diffusion of the Si self-interstitial along the coincidence interface of Si-terminated NiSi2(111) with Ta-terminated WC-type TaN(0001), 7:12 heterointerface supercell, azimuthal angle 10.9°, misfit strain of -1% and -1% accommodated in TaN / DFT (PBEsol) (remark: the same calculation in r2SCAN missed its lab check; an idealized interface; the defect's lowest form includes an antisite, and might come apart) / segregation energy referenced to the identical defect in bulk NiSi2 (negative values favor segregation) -3.13 eV
diffusion of the interstitial F along the Σ5 (310)[001] symmetric tilt grain boundary in fluorite NiSi2 / RPBE (remark: not checked against measurements) / segregation energy referenced to the identical defect in bulk NiSi2 (negative values favor segregation) -2.13 eV
diffusion of the interstitial H along the coincidence interface of Si-terminated NiSi2(111) with N-terminated TiN(111), 7:12 heterointerface supercell, azimuthal angle 10.9°, misfit strain of -2.8% and -2.8% accommodated in TiN / DFT (PBEsol) (remark: the same calculation in r2SCAN missed its lab check; an idealized interface) / segregation energy referenced to the identical defect in bulk NiSi2 (negative values favor segregation) -1.63 eV
diffusion of the pair of substitutional B and a vacancy on Si sites along the coincidence interface of Si-terminated NiSi2(111) with O-terminated α-quartz SiO2(0001), 7:4 heterointerface supercell, azimuthal angle 19.1°, misfit strain of 2.4% and 2.4% accommodated in SiO2 / r2SCAN meta-GGA (remark: this method missed its lab check; an idealized interface) / segregation energy referenced to the identical defect in bulk NiSi2 (negative values favor segregation) -0.41 eV